Within r2SCAN+SOC, MnTeF (P3m1) (remark: not the ground state) is found to have a magnetic moment of 1.48 μB/atom. Cd₃Ir₂Fe (P4/mmm) (cell parameters taken from FeIr₂Al₃) was studied in PBEsol, where its magnetic moment equals 0.40 μB/atom. Gd3RbNa2S6 (C2/m) was studied in B1WC, where its magnetic moment equals 1.75 μB/atom. Within HISS, Ag₄Ti₃ (I4/mmm) is found to have a magnetic moment of 0.12 μB/atom.